Computed values

formula	symmetry	method	mean atomic volume [Å³ per atom]
Ru4IrRh3Co2	C2	PET-OMat-S (machine-learned potential)	13.3
CoNiZr2	#11	PBEsol	15.9
Ca8Cu3Ni	Pm	PET-OMat-S (machine-learned potential)	29.7
TiWGe2Si2	F222	PBEsol	14.3
Mg2ScSn3	Cmmm	MACE-MPA-0 (machine-learned potential)	23.0
AsHf2NiP	#194	r2SCAN	16.2
Cd2STe	#122	SevenNet-l3i5 (machine-learned potential)	30.9
HfNb5C4	C2/m	r²SCAN+SOC	13.4
BaGeInPd2	#129	PET-OMAD-S (machine-learned potential)	21.9
F2GeSiSr2	#8	PBEsol	20.1
Al5BaZn2	#71	PET-OMAD-S (machine-learned potential)	19.6
Be3MgPo4	#215	PET-MAD-S 1.6 (machine-learned potential)	27.9